Simulation summary

O vacancy with 2 added H atoms near the amorphous HfO2/amorphous InGaZn4O7 interface, 1.0 Å into the amorphous HfO2 from interface 1
functional: r²SCAN
remark: one site in one model; the passivant doesn't stay bonded at the defect; the defect moves or rebonds away from this site; its depth differs with its charge; this method missed its lab check
O-H bond length (charge state +4): 1.010 Å
harmonic O-H stretch wavenumber (charge state +4): 2759 cm-1
harmonic O-D stretch wavenumber (charge state +4): 2009 cm-1
anharmonic O-D stretch wavenumber (charge state +4): 1697 cm-1

Al_In + H near the interface of amorphous HfO2 on amorphous In3GaZn2O8, 1.5 Å into the amorphous In3GaZn2O8 from interface 1
functional: r²SCAN
remark: one site in one model; the passivant doesn't stay bonded at the defect; its depth differs with its charge; this method missed its lab check
O-H bond length (charge state +1): 1.006 Å
harmonic O-H stretch wavenumber (charge state +1): 2912 cm-1
anharmonic O-H stretch wavenumber (charge state +1): 2444 cm-1
harmonic O-D stretch wavenumber (charge state +1): 2120 cm-1
anharmonic O-D stretch wavenumber (charge state +1): 1882 cm-1

an O vacancy with added NH near the interface of amorphous HfO2 on amorphous In2O3, 5.4 Å into the amorphous HfO2 from interface 1
functional: r²SCAN
remark: one site in one model; the passivant doesn't stay bonded at the defect; this method missed its lab check
O-H bond length (charge state +4): 0.975 Å
harmonic O-H stretch wavenumber (charge state +4): 3558 cm-1
anharmonic O-H stretch wavenumber (charge state +4): 3334 cm-1
harmonic O-D stretch wavenumber (charge state +4): 2590 cm-1
anharmonic O-D stretch wavenumber (charge state +4): 2471 cm-1

Ti on Zn's site with added H near the interface of amorphous Al2O3 on amorphous InGaZn4O7, 2.3 Å into the amorphous InGaZn4O7 from interface 1
functional: r²SCAN
remark: one site in one model; this method missed its lab check
O-H bond length (charge state +3): 0.968 Å
harmonic O-H stretch wavenumber (charge state +3): 3715 cm-1
anharmonic O-H stretch wavenumber (charge state +3): 3534 cm-1
harmonic O-D stretch wavenumber (charge state +3): 2704 cm-1
anharmonic O-D stretch wavenumber (charge state +3): 2608 cm-1

an O vacancy with added 2 H near the interface of amorphous Al2O3 on amorphous InGaZnO4, 1.2 Å into the amorphous Al2O3 from interface 1
functional: r²SCAN
remark: one site in one model; the passivant doesn't stay bonded at the defect; this method missed its lab check
O-H bond length (charge state +4): 0.988 Å
harmonic O-H stretch wavenumber (charge state +4): 3276 cm-1
anharmonic O-H stretch wavenumber (charge state +4): 2987 cm-1
harmonic O-D stretch wavenumber (charge state +4): 2385 cm-1
anharmonic O-D stretch wavenumber (charge state +4): 2233 cm-1

V_O–H complex near the a-SiO2/a-InGaZnO4 interface, 5.6 Å into the amorphous SiO2 from interface 1
functional: r²SCAN
remark: one site in one model; the passivant doesn't stay bonded at the defect; its depth differs with its charge; this method missed its lab check
O-H bond length (charge state +3): 0.994 Å
harmonic O-H stretch wavenumber (charge state +3): 3212 cm-1
anharmonic O-H stretch wavenumber (charge state +3): 2905 cm-1
harmonic O-D stretch wavenumber (charge state +3): 2339 cm-1
anharmonic O-D stretch wavenumber (charge state +3): 2177 cm-1

oxygen vacancy complexed with hydrogen in the vicinity of the interface of amorphous Al2O3 with bixbyite-type In2O3(001), 0.1 Å into the amorphous Al2O3 from interface 1
functional: r²SCAN
remark: one site in one model; the passivant doesn't stay bonded at the defect; this method missed its lab check
O-H bond length (charge state +3): 0.990 Å
harmonic O-H stretch wavenumber (charge state +3): 3166 cm-1
anharmonic O-H stretch wavenumber (charge state +3): 2807 cm-1
harmonic O-D stretch wavenumber (charge state +3): 2305 cm-1
anharmonic O-D stretch wavenumber (charge state +3): 2118 cm-1

O dangling bond (back-bonded to two Hf atoms) with added H near the amorphous HfO2/monolayer WSe2 interface, 1.6 Å into the amorphous HfO2 from interface 1
functional: r²SCAN+rVV10
remark: one site in one model; this method missed its lab check
O-H bond length (charge state 0): 0.968 Å
harmonic O-H stretch wavenumber (charge state 0): 3691 cm-1
anharmonic O-H stretch wavenumber (charge state 0): 3488 cm-1
harmonic O-D stretch wavenumber (charge state 0): 2687 cm-1
anharmonic O-D stretch wavenumber (charge state 0): 2579 cm-1

W_Ga + H near the interface of amorphous HfO2 on amorphous InGa3Zn2O8, 4.0 Å into the amorphous InGa3Zn2O8 from interface 1
functional: r²SCAN
remark: one site in one model; this method missed its lab check
O-H bond length (charge state +4): 0.988 Å
harmonic O-H stretch wavenumber (charge state +4): 3271 cm-1
anharmonic O-H stretch wavenumber (charge state +4): 2950 cm-1
harmonic O-D stretch wavenumber (charge state +4): 2382 cm-1
anharmonic O-D stretch wavenumber (charge state +4): 2213 cm-1

V_O–H complex near the a-Al2O3/a-In3GaZn2O8 interface, 5.2 Å into the amorphous Al2O3 from interface 1
functional: r²SCAN
remark: one site in one model; the passivant doesn't stay bonded at the defect; this method missed its lab check
O-H bond length (charge state +3): 0.973 Å
harmonic O-H stretch wavenumber (charge state +3): 3578 cm-1
anharmonic O-H stretch wavenumber (charge state +3): 3352 cm-1
harmonic O-D stretch wavenumber (charge state +3): 2605 cm-1
anharmonic O-D stretch wavenumber (charge state +3): 2485 cm-1